Simulation summary

formula, system, functional, remark, result
one hafnium atom incorporated on the nickel sublattice of NiSi at 0.5 Å below the Ni/Si-terminated (111) face, axes b < a < c, rev-vdW-DF2, "metastable, as a structure with a displaced host atom lies lower", Δz of Hf from the topmost clean-surface atoms (positive outward) -0.24 Å; off-site displacement of Hf 0.49 Å; shortest Hf–Si distance 2.66 Å; shortest Hf–Ni distance 2.72 Å; atoms-in-molecules (AIM) charge of hafnium 1.42 e; largest shift in a host atom's position 0.87 Å
"one Hf atom in Rh(110) (substitutional site, top surface layer)", -, rev-vdW-DF2, -, Δz of Hf from the topmost clean-surface atoms (positive outward) 0.12 Å; off-site displacement of Hf 0.12 Å; shortest Hf–Rh distance 2.66 Å; atoms-in-molecules (AIM) charge of hafnium 1.44 e; largest shift in a host atom's position 0.04 Å
one Hf atom filling a monovacancy 4.4 Å beneath the Ir(111) surface, -, rev-vdW-DF2, -, Δz of Hf from the topmost clean-surface atoms (positive outward) -4.37 Å; off-site displacement of Hf 0.03 Å; shortest Hf–Ir distance 2.72 Å; atoms-in-molecules (AIM) charge of hafnium 1.64 e; largest shift in a host atom's position 0.08 Å
single Hf_Mo defect on a site 0.7 Å under the stepped (321) surface of Mo, -, rev-vdW-DF2, -, Δz of Hf from the topmost clean-surface atoms (positive outward) -0.46 Å; off-site displacement of Hf 0.29 Å; shortest Hf–Mo distance 2.78 Å; atoms-in-molecules (AIM) charge of hafnium 0.93 e; largest shift in a host atom's position 0.14 Å
Hf in place of one W atom 3.1 Å below the Si-terminated tetragonal WSi2(112) surface, -, rev-vdW-DF2, -, Δz of Hf from the topmost clean-surface atoms (positive outward) -2.95 Å; off-site displacement of Hf 0.19 Å; shortest Hf–Si distance 2.69 Å; shortest Hf–W distance 3.08 Å; atoms-in-molecules (AIM) charge of hafnium 1.22 e; largest shift in a host atom's position 0.70 Å
one Hf-for-Si substitution 1.5 Å deep in CoSi2(111) with Si termination, -, rev-vdW-DF2, -, Δz of Hf from the topmost clean-surface atoms (positive outward) -1.21 Å; off-site displacement of Hf 0.26 Å; shortest Hf–Co distance 2.44 Å; shortest Hf–Si distance 2.66 Å; atoms-in-molecules (AIM) charge of hafnium 1.35 e; largest shift in a host atom's position 0.44 Å
Hf substituting for one Co atom at a depth of 0.2 Å in Al/Co-terminated CoAl(110), -, rev-vdW-DF2, -, Δz of Hf from the topmost clean-surface atoms (positive outward) 0.42 Å; off-site displacement of Hf 0.62 Å; shortest Hf–Al distance 2.68 Å; shortest Hf–Co distance 2.76 Å; atoms-in-molecules (AIM) charge of hafnium 0.75 e; largest shift in a host atom's position 0.24 Å
one Hf atom filling a monovacancy 4.4 Å beneath the W(110) surface, -, rev-vdW-DF2, -, Δz of Hf from the topmost clean-surface atoms (positive outward) -4.41 Å; off-site displacement of Hf 0.01 Å; shortest Hf–W distance 2.78 Å; atoms-in-molecules (AIM) charge of hafnium 1.11 e; largest shift in a host atom's position 0.05 Å
one Hf-for-Si substitution 3.2 Å deep in Mo3Si(110) with Si termination, -, rev-vdW-DF2, -, Δz of Hf from the topmost clean-surface atoms (positive outward) -3.14 Å; off-site displacement of Hf 0.09 Å; shortest Hf–Mo distance 2.72 Å; atoms-in-molecules (AIM) charge of hafnium 1.01 e; largest shift in a host atom's position 0.19 Å
"Hf_Al in γ-TiAl(110) (Al termination, depth 5.5 Å)", indices of the four-atom cell, rev-vdW-DF2, -, Δz of Hf from the topmost clean-surface atoms (positive outward) -5.49 Å; off-site displacement of Hf 0.05 Å; shortest Hf–Ti distance 2.83 Å; shortest Hf–Al distance 2.86 Å; atoms-in-molecules (AIM) charge of hafnium -0.10 e; largest shift in a host atom's position 0.11 Å
one Hf-for-Si substitution 3.0 Å deep in NiSi2(111) with Si termination, -, rev-vdW-DF2, -, Δz of Hf from the topmost clean-surface atoms (positive outward) -2.89 Å; off-site displacement of Hf 0.15 Å; shortest Hf–Ni distance 2.43 Å; shortest Hf–Si distance 2.73 Å; atoms-in-molecules (AIM) charge of hafnium 1.42 e; largest shift in a host atom's position 0.26 Å
substitutional Hf at a top-layer Si site of the Si-terminated PtSi(011) surface, axes b < a < c, rev-vdW-DF2, -, Δz of Hf from the topmost clean-surface atoms (positive outward) 0.27 Å; off-site displacement of Hf 0.28 Å; shortest Hf–Pt distance 2.63 Å; shortest Hf–Si distance 2.93 Å; atoms-in-molecules (AIM) charge of hafnium 1.48 e; largest shift in a host atom's position 0.06 Å
"Hf_Mo in MoSi2(112) (tetragonal, Si-terminated, site depth 5.0 Å)", -, rev-vdW-DF2, -, Δz of Hf from the topmost clean-surface atoms (positive outward) -5.00 Å; off-site displacement of Hf 0.04 Å; shortest Hf–Si distance 2.64 Å; shortest Hf–Mo distance 3.21 Å; atoms-in-molecules (AIM) charge of hafnium 1.13 e; largest shift in a host atom's position 0.12 Å